PBEsol run on CaMg3Si2 [Pn-3m, no. 224] (remark: doubtful: the gap is so narrow that the bands may be inverted) finished: hole conductivity effective mass (directional harmonic mean) = 0.281 m_0
r2SCAN+D3(BJ) run on Hf2Ti2SSe7 [P3m1, no. 156] finished: volume per atom = 23 Å³ per atom
PBEsol run on Ti2ZnSi [P4/mmm, no. 123] finished: average DOS within approximately ±0.2 eV of the Fermi level = 0.660 states/eV per atom, Fermi velocity averaged over the Fermi surface = 3.705 10⁵ m/s, VRH shear modulus G = 43.58 GPa, Hill Young's modulus EH = 117.7 GPa, c11 = 225.9 GPa, c12 = 76.24 GPa
HSE06 run on ScGaAl2N4 [Cmmm], +1.2% uniaxial strain along [100] finished: calculated minimum vertical band gap = 3.544 eV